Simulation summary

Ba2CaMgN8 (C2); PET-OMat-S (machine-learned potential) (remark: doubtful: the cell and its end members may not have kept one structure); mixing enthalpy with respect to C2 BaCaN4 and C2 BaMgN4: 25.35 meV atom⁻¹